We ran DFT-HSE06 on the (001) face of CaAl<sub>2</sub>Se<sub>2</sub>S<sub>2</sub> (Cccm) (terminated by half a layer of Ca over Se, from the bulk band edges) and found that its electron affinity is 1.01 eV.
We ran r2SCAN with HSE06 band edges on a Va<sub>Bi</sub> center in BiB<sub>2</sub>O<sub>4</sub>F (P3<sub>2</sub>) (remark: further charges may be stable) and found that its unpaired electrons (charge +2) is 1, its unpaired electrons (charge +1) is 0.00, its unpaired electrons (charge 0) is 1, its unpaired electrons (charge -2) is 1 and its unpaired electrons (charge -3) is 0.00.
When Si on Ge's site in rutile GeO2 (P42/mnm) is calculated with DFT-HSE06, the net spin moment (charge 0) is 0 μB.
When the (111) surface of Mn2VAl (Fm-3m) (ending in Mn over Al and, on the other side, ending in V over Mn) is calculated with DFT-r2SCAN, the mean surface energy is 2.26 J/m² and the mean tensile surface stress averaged over directions is 0.5 N/m.